Relaxed structures from a DFT study of interstitial H near the interface of HfO2 on GaN(0001)

They can include metastable forms and reference structures, such as a clean host or a free molecule. Learned potentials proposed many of the starting structures, and made any amorphous part.

A periodic cell (Ga75H5Hf36N75O73, net moment 1 μB), relaxed in HSE06:
264
Lattice="11.4785 0 0 -0.4415 11.47 0 0.3635 -0.1144 23.3649" pbc="T T T"
N 6.725 0.43 0.075
N 0.587 1.618 0.148
N 8.93 2.609 0.067
N 5.765 3.406 0.069
N 4.88 6.405 0.147
N 10.267 7.875 0.092
N 1 10.267 0.109
N 2.566 4.003 0.152
N 10.966 4.727 0.166
N 1.852 7.046 0.198
N 7.013 8.638 0.214
N 4.17 9.355 0.213
N 3.659 0.999 0.307
N 8.009 5.644 0.265
N 9.336 10.939 0.312
Ga 4.367 4.589 0.739
Ga 0.557 8.447 0.711
Ga 8.837 9.081 0.712
Ga 2.799 10.613 0.748
Ga 8.486 0.852 0.784
Ga 5.388 1.642 0.84
Ga 10.716 2.921 0.803
Ga 7.539 3.8 0.774
Ga 1.247 5.279 0.824
Ga 9.832 6.119 0.826
Ga 5.85 10.089 0.841
Ga 2.254 2.219 0.896
Ga 3.561 7.63 0.931
Ga 6.642 6.863 0.957
Ga -0.328 11.406 0.96
N 8.47 0.768 2.742
N 7.574 3.824 2.743
N 4.45 4.584 2.725
N 0.513 8.402 2.707
N 8.887 9.142 2.713
N 2.736 10.68 2.74
N 5.378 1.549 2.774
N 2.276 2.258 2.82
N 10.676 3.003 2.777
N 1.354 5.325 2.778
N 9.775 6.107 2.779
N 3.584 7.632 2.841
N 5.831 9.983 2.789
N 6.67 6.862 2.854
N -0.372 11.424 2.856
Ga 6.711 0.284 3.414
Ga 3.617 0.985 3.402
Ga 0.509 1.749 3.444
Ga 8.897 2.542 3.397
Ga 5.801 3.339 3.387
Ga 2.701 4.062 3.391
Ga 11.079 4.804 3.408
Ga 8.021 5.591 3.433
Ga 4.895 6.341 3.436
Ga 1.795 7.116 3.4
Ga 10.224 7.9 3.377
Ga 7.138 8.674 3.407
Ga 4.061 9.434 3.4
Ga 0.985 10.149 3.407
Ga 9.314 10.918 3.395
N 5.816 3.312 5.338
N 2.721 4.055 5.34
N 10.211 7.883 5.344
N 4.049 9.411 5.348
N 9.326 10.927 5.348
N 6.703 0.248 5.355
N 3.613 0.989 5.351
N 0.51 1.75 5.376
N 8.889 2.531 5.356
N 11.093 4.814 5.372
N 8.013 5.594 5.383
N 4.917 6.354 5.373
N 1.814 7.117 5.354
N 7.133 8.651 5.363
N 0.956 10.153 5.359
Ga 8.465 0.74 5.996
Ga 5.38 1.523 5.97
Ga 2.283 2.267 5.969
Ga 10.659 3.019 5.989
Ga 7.574 3.811 6.008
Ga 4.484 4.568 5.978
Ga 1.4 5.325 5.973
Ga 9.779 6.106 6.008
Ga 6.68 6.873 6.012
Ga 3.586 7.631 5.982
Ga 0.486 8.379 6.005
Ga 8.895 9.152 6.013
Ga 5.808 9.93 5.981
Ga 2.721 10.672 5.982
Ga 11.099 11.427 5.975
N 8.469 0.727 7.947
N 5.392 1.518 7.911
N 2.288 2.259 7.913
N 10.67 2.995 7.939
N 4.503 4.564 7.91
N 1.427 5.314 7.922
N 3.582 7.624 7.934
N 5.794 9.929 7.923
N 2.709 10.66 7.925
N 11.097 11.425 7.922
N 7.584 3.815 7.97
N 9.785 6.086 7.98
N 6.671 6.877 7.975
N 0.461 8.365 7.96
N 8.893 9.153 7.97
Ga 3.626 0.982 8.508
Ga 11.133 4.79 8.496
Ga 6.694 0.228 8.562
Ga 0.54 1.715 8.558
Ga 8.894 2.51 8.562
Ga 5.801 3.298 8.578
Ga 2.767 4.029 8.55
Ga 8.01 5.614 8.618
Ga 4.885 6.336 8.584
Ga 1.814 7.115 8.558
Ga 7.116 8.682 8.595
Ga 4.044 9.4 8.573
Ga 0.934 10.154 8.553
Ga 9.354 10.932 8.62
Ga 10.177 7.866 8.668
N 3.663 0.959 10.42
N 11.354 4.576 10.404
N 6.706 0.226 10.503
N 0.592 1.663 10.524
N 8.895 2.512 10.535
N 5.811 3.293 10.519
N 2.862 3.981 10.49
N 4.806 6.329 10.541
N 1.774 7.11 10.51
N 7.085 8.729 10.535
N 4.034 9.398 10.529
N 0.93 10.138 10.485
N 7.896 5.657 10.58
N 10.111 7.939 10.645
N 9.371 10.981 10.587
H 10.747 5.238 10.916
Ga 10.712 2.9 11.031
Ga 1.56 5.247 11.043
Ga 2.697 10.686 11.047
Ga 5.394 1.503 11.117
Ga 2.384 2.217 11.073
Ga 7.558 3.817 11.07
Ga 6.538 6.973 11.06
Ga 0.443 8.397 11.131
Ga 8.433 0.711 11.155
Ga 3.525 7.645 11.152
Ga 5.757 9.977 11.235
Ga 4.531 4.532 11.323
Ga 8.818 9.253 11.306
Ga 11.159 11.387 11.258
Ga 9.392 6.363 11.642
O 1.757 5.289 12.823
O 2.568 10.885 12.849
O 5.383 1.336 12.918
O 2.493 2.101 12.925
O 10.63 2.745 12.892
O 7.557 3.745 12.933
O 6.233 7.091 12.882
H 8.752 9.302 12.871
O 0.637 8.559 13.004
O 0.364 -0.028 13.136
O 8.327 0.662 13.08
O 3.362 7.805 13.052
O 5.679 10.024 13.101
O 4.831 4.501 13.198
O 8.646 6.321 13.379
Hf 1.569 6.932 13.823
Hf 0.757 1.871 13.913
Hf 8.846 2.512 13.9
Hf 6.74 5.431 13.996
Hf 3.954 0.78 14.069
Hf 5.04 8.229 14.181
Hf 1.281 10.109 14.341
Hf 6.959 11.073 14.6
O 11.417 5.96 14.695
O 5.083 6.339 14.857
O 6.778 9.021 14.989
O 1.983 0.745 15.148
O 8.982 4.133 15.066
O 3.211 10.366 15.099
O 1.444 3.234 15.204
Hf 4.073 4.563 15.157
Hf 9.505 6.237 15.195
O 10.436 1.796 15.35
O 2.511 5.921 15.378
O 5.664 0.328 15.525
O 7.784 1.738 15.537
O 4.158 2.424 15.515
O 1.448 8.245 15.517
O 6.046 4.156 15.699
O 7.531 6.411 15.794
O -0.097 10.186 15.817
O 8.542 10.667 15.89
Hf 0.757 4.824 16.229
O 4.258 8.39 16.235
O 9.707 7.962 16.322
Hf 10.672 0.154 16.655
Hf 6.056 2.157 16.692
Hf 7.741 8.714 16.699
Hf 2.514 2.035 16.872
Hf 9.358 3.12 16.898
O 9.983 5.229 16.893
Hf 4.265 10.384 16.852
Hf 2.901 7.146 17.029
O 2.553 4.15 17.109
O 4.516 5.6 17.156
Hf 0.041 8.594 17.194
O 6.275 10.09 17.2
O 0.777 6.482 17.449
Hf 6.63 5.45 17.466
O 0.864 1.187 17.596
O 7.503 3.473 17.573
O 11.384 3.573 17.55
O 3.532 0.403 17.698
O 9.802 1.446 18.026
O 6.737 7.47 18.032
O 2.015 8.855 17.954
O 4.353 2.688 18.174
O 10.636 10.205 18.178
O 6.141 0.859 18.299
O 8.23 9.465 18.684
Hf 3.685 4.572 18.821
Hf 10.435 5.652 18.828
O 8.443 5.866 18.767
O 4.437 9.899 18.889
O 3.078 6.615 19.033
O 10.681 7.651 19.119
Hf 11.538 2.309 19.184
O 5.746 4.831 19.244
Hf 6.439 10.511 19.194
O 1.961 3.222 19.403
Hf 4.377 1.004 19.605
O 10.078 3.77 19.602
Hf 7.876 7.544 19.791
Hf 2.896 8.909 19.758
Hf 9.697 10.443 19.933
O 11.457 0.56 20.272
O 8.413 0.143 20.406
O 2.452 10.705 20.436
O 6.473 8.922 20.511
O 5.798 0.025 20.749
O 5.571 2.438 20.698
O 1.457 7.932 20.92
O 3.84 4.664 20.989
O 9.991 5.94 21.027
O 9.11 8.689 20.967
O 2.868 1.555 21.135
Hf 6.094 4.35 21.149
O 1.24 5.245 21.072
O 4.061 7.883 21.092
O 7.919 3.416 21.245
O 6.848 6.413 21.204
O 11.206 9.855 21.224
O 11.569 2.837 21.296
Hf 10.922 7.799 21.28
Hf 7.155 1.325 21.485
Hf 2.019 3.391 21.509
Hf 2.694 6.432 21.531
Hf 1.461 -0.046 21.587
Hf 9.952 3.966 21.648
Hf 5.778 8.014 22.114
H 8.247 5.77 22.643
H 3.987 0.994 22.658
H 9.794 10.828 22.667

A periodic cell (Ga75H5Hf36N75O73, net moment 1 μB), relaxed in HSE06:
264
Lattice="11.4785 0 0 -0.4415 11.47 0 0.3635 -0.1144 23.3649" pbc="T T T"
N 6.708 0.414 0.076
N 8.941 2.592 0.075
N 5.768 3.365 0.071
N 2.559 3.97 0.113
N 10.97 4.719 0.144
N 4.887 6.378 0.117
N 1.83 7.015 0.143
N 10.245 7.865 0.094
N 0.986 10.245 0.119
N 0.559 1.578 0.184
N 6.994 8.63 0.213
N 4.159 9.339 0.222
N 8.003 5.63 0.266
N 9.321 10.916 0.329
N 3.656 0.967 0.371
Ga 4.364 4.56 0.715
Ga 0.548 8.419 0.705
Ga 8.814 9.067 0.724
Ga 8.474 0.835 0.779
Ga 10.722 2.904 0.813
Ga 7.537 3.778 0.768
Ga 1.253 5.254 0.801
Ga 9.828 6.102 0.823
Ga 5.831 10.073 0.848
Ga 2.786 10.587 0.773
Ga 5.38 1.616 0.868
Ga 2.235 2.192 0.896
Ga 6.624 6.85 0.946
Ga 3.547 7.599 0.892
Ga -0.346 11.375 0.991
N 8.453 0.749 2.744
N 7.556 3.803 2.742
N 4.425 4.564 2.714
N 0.499 8.378 2.707
N 8.869 9.122 2.721
N 5.361 1.53 2.8
N 2.252 2.248 2.83
N 10.663 2.991 2.784
N 1.34 5.306 2.763
N 9.761 6.09 2.777
N 6.647 6.845 2.846
N 3.558 7.608 2.818
N 5.81 9.964 2.798
N 2.712 10.655 2.764
N -0.388 11.401 2.885
Ga 6.695 0.264 3.421
Ga 3.591 0.968 3.407
Ga 8.883 2.523 3.396
Ga 5.777 3.325 3.387
Ga 2.677 4.048 3.403
Ga 11.068 4.789 3.41
Ga 8.001 5.574 3.419
Ga 4.869 6.322 3.425
Ga 1.778 7.09 3.405
Ga 10.211 7.883 3.38
Ga 7.117 8.654 3.407
Ga 4.04 9.405 3.403
Ga 0.965 10.122 3.428
Ga 9.294 10.899 3.406
Ga 0.49 1.734 3.46
N 5.776 3.299 5.342
N 10.198 7.873 5.348
N 6.678 0.227 5.36
N 3.576 0.975 5.36
N 0.48 1.74 5.399
N 8.871 2.51 5.358
N 2.678 4.053 5.364
N 11.066 4.803 5.376
N 7.981 5.578 5.367
N 4.882 6.339 5.369
N 1.786 7.09 5.372
N 7.114 8.636 5.363
N 4.022 9.388 5.359
N 0.93 10.132 5.383
N 9.306 10.908 5.359
Ga 8.441 0.718 5.996
Ga 5.348 1.499 5.96
Ga 2.254 2.26 5.988
Ga 10.632 3.018 6.009
Ga 7.547 3.789 5.983
Ga 4.446 4.559 5.99
Ga 1.349 5.312 6.025
Ga 9.745 6.097 5.991
Ga 6.649 6.858 5.995
Ga 3.554 7.612 5.999
Ga 0.47 8.357 6.033
Ga 8.876 9.133 6.02
Ga 5.785 9.908 5.984
Ga 2.696 10.656 5.993
Ga 11.075 11.414 5.994
N 8.442 0.692 7.944
N 5.354 1.482 7.899
N 2.254 2.267 7.938
N 7.549 3.781 7.935
N 4.45 4.561 7.931
N 9.718 6.098 7.944
N 5.773 9.901 7.929
N 2.681 10.652 7.939
N 11.075 11.425 7.947
N 10.633 3.011 7.971
N 1.33 5.304 8.011
N 6.632 6.869 7.953
N 3.542 7.609 7.959
N 0.456 8.346 7.999
N 8.878 9.136 7.981
Ga 3.588 0.977 8.519
Ga 8.856 2.473 8.549
Ga 5.766 3.264 8.526
Ga 6.665 0.203 8.562
Ga 0.502 1.728 8.576
Ga 2.701 4.043 8.59
Ga 11.01 4.818 8.581
Ga 7.95 5.584 8.561
Ga 4.865 6.341 8.589
Ga 1.795 7.088 8.642
Ga 7.1 8.659 8.604
Ga 4.02 9.395 8.579
Ga 0.91 10.149 8.58
Ga 9.332 10.91 8.635
Ga 10.164 7.849 8.664
N 3.61 0.971 10.434
N 5.794 3.229 10.449
N 6.674 0.196 10.504
N 0.534 1.74 10.545
N 8.835 2.414 10.508
N 2.839 4.002 10.533
N 10.662 4.764 10.529
N 7.837 5.582 10.507
N 4.035 9.434 10.533
N 0.901 10.146 10.519
N 4.827 6.351 10.554
N 1.839 7.121 10.62
N 10.15 7.825 10.648
N 7.096 8.693 10.551
N 9.361 10.919 10.604
Ga 7.53 3.739 11.008
H 0.025 5.077 11.039
Ga 5.359 1.47 11.122
Ga 2.345 2.232 11.102
Ga 10.591 2.924 11.052
Ga 6.585 6.93 11.086
Ga 2.676 10.693 11.074
Ga 8.405 0.64 11.159
Ga 4.6 4.521 11.207
Ga 3.587 7.704 11.198
Ga 0.451 8.386 11.178
Ga 5.766 9.957 11.248
Ga 11.566 -0.05 11.277
Ga 9.479 6.125 11.339
Ga 8.851 9.155 11.331
Ga 1.843 5.321 11.444
O 5.337 1.32 12.922
O 10.62 2.769 12.909
O 7.621 3.661 12.86
O 6.419 7.007 12.927
H 8.83 9.223 12.888
O 2.532 10.949 12.869
O 2.484 2.222 12.962
O 5.063 4.366 13.017
O 0.657 8.57 13.04
O 0.339 0.057 13.147
O 8.322 0.631 13.087
O 2.616 5.331 13.141
O 8.989 6.125 13.149
O 3.443 7.945 13.084
O 5.701 9.997 13.112
Hf 8.855 2.472 13.909
Hf 1.664 7.006 13.914
Hf 0.757 1.948 13.975
Hf 6.797 5.257 13.984
Hf 3.906 0.831 14.117
Hf 5.18 8.16 14.177
Hf 1.253 10.174 14.351
O 0.047 5.925 14.613
Hf 6.931 11.111 14.632
Hf 3.9 4.547 14.668
O 5.002 6.228 14.728
O 8.887 4.147 15.036
O 6.873 9.041 14.969
Hf 9.554 6.225 15.064
O 1.891 0.791 15.16
O 3.115 10.478 15.178
O 1.514 3.342 15.263
O 10.448 1.894 15.386
O 5.606 0.401 15.503
O 7.767 1.718 15.515
O 4.058 2.502 15.489
O 2.531 5.949 15.51
O 1.518 8.268 15.498
O 5.963 4.152 15.605
O 7.569 6.375 15.638
O -0.106 10.166 15.841
O 8.585 10.734 15.879
O 4.32 8.453 16.144
O 9.744 7.96 16.235
Hf 0.789 4.919 16.313
Hf 6.004 2.243 16.64
Hf 10.737 0.197 16.668
Hf 7.854 8.845 16.665
O 10.044 5.246 16.808
Hf 9.374 3.164 16.893
Hf 4.246 10.465 16.853
Hf 2.526 2.204 17.006
Hf 2.998 7.227 17.031
O 6.288 10.18 17.13
Hf 0.025 8.604 17.233
O 4.624 5.814 17.266
O 2.465 4.298 17.363
Hf 6.66 5.506 17.375
O 7.499 3.514 17.488
O 0.747 6.587 17.491
O 0.843 1.235 17.557
O 3.534 0.521 17.721
O 11.408 3.67 17.669
O 6.865 7.521 17.913
O 2.018 8.918 17.926
O 9.813 1.481 18.027
O 4.465 2.85 18.09
O 10.619 10.236 18.201
O 6.072 0.889 18.273
O 8.206 9.555 18.679
Hf 3.83 4.738 18.807
Hf 10.443 5.625 18.84
O 8.469 5.847 18.753
O 4.438 9.823 18.827
O 3.114 6.741 19.07
O 10.529 7.664 19.109
Hf 11.536 2.276 19.195
O 5.88 4.903 19.234
Hf 6.381 10.566 19.161
O 2.186 2.708 19.341
Hf 4.323 1.204 19.588
O 10.059 3.73 19.64
Hf 7.897 7.585 19.713
Hf 2.877 8.95 19.749
Hf 9.646 10.485 19.957
O 11.397 0.579 20.325
O 8.352 0.177 20.417
O 2.342 10.716 20.387
O 6.439 8.926 20.451
O 5.715 0.093 20.703
O 5.569 2.529 20.658
O 1.409 5.117 20.706
O 1.374 7.896 20.866
O 3.933 4.706 20.966
O 10.095 5.903 21.042
O 9.051 8.723 20.976
Hf 6.159 4.427 21.141
O 4.009 7.925 21.148
O 6.904 6.465 21.186
O 11.157 9.873 21.25
O 11.685 2.877 21.282
O 7.932 3.425 21.275
Hf 10.858 7.836 21.288
O 2.962 1.482 21.352
Hf 2.155 3.343 21.43
Hf 2.652 6.442 21.438
Hf 7.088 1.35 21.492
Hf 1.436 -0.045 21.628
Hf 9.991 3.935 21.664
Hf 5.788 8.027 22.078
H 8.257 5.76 22.644
H 3.962 0.957 22.719
H 9.8 10.797 22.686

A periodic cell (Ga75H5Hf36N75O73, charge -1), relaxed in HSE06:
264
Lattice="11.4785 0 0 -0.4415 11.47 0 0.3635 -0.1144 23.3649" pbc="T T T"
N 6.716 0.417 0.082
N 8.948 2.596 0.088
N 5.775 3.369 0.082
N 2.566 3.968 0.112
N 4.888 6.378 0.118
N 1.83 7.019 0.138
N 10.242 7.867 0.103
N 0.988 10.247 0.114
N 0.566 1.583 0.194
N 10.975 4.715 0.156
N 6.989 8.63 0.209
N 4.16 9.341 0.213
N 8.003 5.631 0.274
N 9.325 10.921 0.328
N 3.664 0.972 0.363
Ga 4.37 4.563 0.715
Ga 0.549 8.423 0.699
Ga 8.808 9.073 0.722
Ga 8.48 0.839 0.785
Ga 10.731 2.904 0.824
Ga 7.543 3.782 0.778
Ga 1.26 5.254 0.796
Ga 9.829 6.101 0.824
Ga 5.833 10.072 0.839
Ga 2.792 10.591 0.762
Ga 5.388 1.62 0.869
Ga 2.243 2.195 0.896
Ga 6.624 6.855 0.942
Ga 3.552 7.602 0.883
Ga -0.341 11.38 0.986
N 4.442 4.57 2.715
N 0.511 8.388 2.702
N 8.878 9.132 2.721
N 8.466 0.758 2.751
N 5.376 1.538 2.801
N 2.267 2.253 2.829
N 10.675 2.997 2.791
N 7.572 3.811 2.751
N 1.355 5.313 2.757
N 9.774 6.097 2.777
N 6.662 6.852 2.845
N 3.576 7.616 2.811
N 5.824 9.973 2.794
N 2.727 10.664 2.755
N -0.378 11.41 2.882
Ga 6.709 0.27 3.426
Ga 3.607 0.976 3.407
Ga 8.898 2.532 3.408
Ga 5.793 3.333 3.393
Ga 2.695 4.055 3.399
Ga 11.082 4.798 3.407
Ga 8.017 5.584 3.426
Ga 4.886 6.329 3.424
Ga 1.795 7.101 3.393
Ga 10.221 7.891 3.377
Ga 7.127 8.661 3.409
Ga 4.054 9.415 3.397
Ga 0.98 10.134 3.421
Ga 9.306 10.908 3.41
Ga 0.504 1.743 3.461
N 5.802 3.311 5.348
N 10.215 7.883 5.344
N 6.701 0.239 5.367
N 3.601 0.99 5.357
N 0.5 1.757 5.398
N 8.895 2.525 5.369
N 2.706 4.062 5.354
N 11.09 4.814 5.366
N 8.012 5.59 5.374
N 4.912 6.349 5.368
N 1.814 7.11 5.353
N 7.131 8.645 5.364
N 4.047 9.406 5.352
N 0.955 10.156 5.371
N 9.324 10.924 5.362
Ga 8.463 0.736 6.011
Ga 5.371 1.513 5.97
Ga 2.276 2.272 5.987
Ga 10.658 3.037 6.024
Ga 7.572 3.805 5.998
Ga 4.469 4.571 5.995
Ga 1.376 5.329 6.001
Ga 9.78 6.103 6.005
Ga 6.679 6.866 6.006
Ga 3.585 7.627 5.988
Ga 0.493 8.378 6.01
Ga 8.893 9.146 6.019
Ga 5.809 9.919 5.995
Ga 2.722 10.674 5.993
Ga 11.096 11.432 5.993
N 11.539 -0.021 7.941
N 5.383 1.5 7.907
N 2.279 2.28 7.93
N 7.581 3.802 7.949
N 4.478 4.573 7.936
N 3.591 7.63 7.939
N 5.806 9.914 7.941
N 2.717 10.68 7.936
N 8.467 0.722 7.96
N 10.667 3.037 7.985
N 1.376 5.334 7.954
N 9.777 6.102 7.96
N 6.68 6.872 7.964
N 0.487 8.382 7.959
N 8.896 9.153 7.973
Ga 3.616 1.006 8.536
Ga 5.798 3.282 8.541
Ga 6.69 0.22 8.577
Ga 0.531 1.748 8.588
Ga 8.891 2.505 8.576
Ga 2.712 4.065 8.577
Ga 11.093 4.839 8.626
Ga 8.012 5.599 8.594
Ga 4.907 6.356 8.593
Ga 1.829 7.12 8.586
Ga 10.202 7.876 8.646
Ga 7.128 8.661 8.625
Ga 4.045 9.411 8.585
Ga 0.941 10.175 8.564
Ga 9.357 10.926 8.633
N 6.698 0.21 10.519
N 3.638 1.018 10.457
N 8.884 2.48 10.544
N 5.799 3.27 10.466
N 2.721 4.078 10.511
N 8 5.595 10.54
N 1.838 7.141 10.527
N 4.037 9.43 10.536
N 0.935 10.187 10.491
N 0.563 1.755 10.556
N 11.08 4.822 10.595
N 4.891 6.359 10.553
N 10.191 7.88 10.598
N 7.119 8.682 10.575
N 9.382 10.937 10.595
Ga 7.546 3.794 11.042
Ga 2.362 2.29 11.117
Ga 10.672 3.017 11.054
Ga 4.496 4.545 11.143
Ga 6.68 6.894 11.135
Ga 0.485 8.413 11.138
Ga 2.7 10.72 11.074
Ga 8.442 0.67 11.151
Ga 5.392 1.5 11.156
Ga 1.39 5.363 11.226
Ga 3.575 7.663 11.17
Ga 5.775 9.946 11.248
Ga 11.591 -0.029 11.25
Ga 9.756 6.119 11.347
Ga 8.887 9.157 11.323
H 0.246 6.436 12.383
O 10.614 2.803 12.915
O 7.53 3.671 12.908
H 8.855 9.248 12.881
O 2.523 11.026 12.86
O 5.384 1.276 12.959
O 2.514 2.348 13.009
O 4.856 4.249 12.965
O 2.228 5.231 12.977
O 6.387 6.913 12.975
O 0.699 8.727 12.981
O 0.347 0.105 13.12
O 8.319 0.615 13.074
O 9.162 6.203 13.1
O 3.388 7.86 13.053
O 5.657 9.939 13.107
Hf 1.457 6.993 13.803
Hf 8.83 2.469 13.886
Hf 0.725 1.946 13.976
Hf 3.92 0.83 14.148
Hf 6.492 5.123 14.065
Hf 5.108 8.047 14.162
Hf 1.242 10.196 14.326
Hf 3.423 4.402 14.393
O 4.737 6.066 14.642
Hf 6.871 11.089 14.585
O 11.415 5.951 14.742
O 8.941 4.099 15.048
Hf 9.426 6.179 15.026
O 6.786 9.023 14.978
O 1.896 0.829 15.161
O 1.512 3.415 15.213
O 3.095 10.459 15.164
O 10.454 1.849 15.359
O 2.395 5.94 15.428
O 5.579 0.378 15.537
O 7.74 1.715 15.488
O 4.008 2.514 15.469
O 1.385 8.273 15.456
O 7.432 6.319 15.584
O 6.013 4.106 15.748
O 11.309 10.193 15.769
O 8.522 10.736 15.862
O 4.274 8.393 16.11
O 9.677 7.95 16.218
Hf 0.703 4.946 16.346
Hf 7.817 8.866 16.648
Hf 10.699 0.188 16.665
Hf 6.001 2.231 16.663
Hf 9.354 3.139 16.889
O 9.934 5.241 16.88
Hf 4.194 10.402 16.855
Hf 2.519 2.208 17.015
Hf 2.973 7.145 16.977
Hf -0.003 8.599 17.104
O 6.223 10.148 17.16
O 4.646 5.869 17.313
O 2.437 4.343 17.359
Hf 6.673 5.466 17.408
O 0.835 1.21 17.542
O 0.667 6.594 17.537
O 7.518 3.451 17.562
O 11.369 3.603 17.611
O 3.537 0.517 17.708
O 2.045 8.894 17.848
O 6.918 7.501 17.901
O 9.794 1.443 18.034
O 4.425 2.831 18.1
O 10.628 10.192 18.168
O 6.095 0.909 18.326
O 8.194 9.581 18.669
Hf 3.822 4.742 18.795
O 8.385 5.775 18.846
Hf 10.358 5.62 18.863
O 4.404 9.842 18.852
O 3.053 6.72 19.062
Hf 11.528 2.26 19.185
O 5.858 4.852 19.242
O 10.32 7.637 19.163
Hf 6.369 10.563 19.17
O 2.131 2.73 19.329
Hf 4.342 1.173 19.589
O 10.077 3.719 19.651
Hf 7.932 7.595 19.701
Hf 2.839 8.91 19.702
Hf 9.645 10.473 19.937
O 11.4 0.558 20.299
O 8.357 0.172 20.426
O 6.433 8.911 20.43
O 2.313 10.676 20.372
O 5.713 0.074 20.73
O 5.557 2.513 20.684
O 1.36 5.101 20.765
O 1.325 7.873 20.837
O 3.904 4.707 20.953
O 9.018 8.768 21.025
Hf 6.162 4.417 21.141
O 10.067 5.885 21.096
O 3.989 7.918 21.128
O 6.892 6.462 21.181
O 11.154 9.863 21.24
O 2.955 1.464 21.322
O 11.678 2.835 21.294
O 7.934 3.412 21.28
Hf 10.813 7.833 21.301
Hf 2.142 3.331 21.425
Hf 2.622 6.435 21.425
Hf 7.093 1.341 21.492
Hf 1.434 -0.063 21.608
Hf 10.001 3.916 21.678
Hf 5.778 8.017 22.051
H 8.268 5.75 22.649
H 3.971 0.963 22.71
H 9.792 10.8 22.684
